{"compound": "niobium iridium silicide NbIrSi", "space_group": "F-43m", "system": "on the lattice of NbIrGe", "method": "MN15-L", "calculated energy band gap [eV]": 0.68}